Within LAK on r²SCAN geometries, an O atom (bonded to 2 In and 2 Ga; 2.96 Å from the defect) at an O vacancy (charge 0; the missing O was bonded to 1 In, 1 Ga and 1 Zn; nearest metals Ga at 1.8 Å, In at 2.1 Å, Zn at 2.4 Å, Ga at 2.8 Å and Ga at 3.2 Å) in amorphous InGaZnO4 (remark: such values missed their lab check; a learned potential made the glass; it may ionize in a larger cell) is found to have a NQCC C_Q for ¹⁷O of 2.14 MHz.